At the r²SCAN level, MoRh3Zn2 (P4/mmm) shows a cell volume per atom of 13.7 A^3/atom. According to vdW-DF2, RbSe (P-62m, hexagonal) has a cell volume per atom of 41.8 A^3/atom.